Calculated properties

half-monolayer (2×1) phase of O in triply coordinated sites on Mo(110), surface O atom (bonded to 3 Mo, and to Ru of the adsorbate; 0.1 Å above the adsorbate-free surface's top heavy atom) beside reacted tricarbonyl(1,3-cyclohexadiene)ruthenium (split into C8H8O2Ru (on Mo and O) and CO (on Mo)), coverage 0.89 per nm² | r2SCAN+rVV10 (remark: other products may be lower) | shortest bond length O-Mo: 2.05 Å | longest bond length O-Mo: 2.16 Å | bond length O-Ru (to the adsorbate): 2.20 Å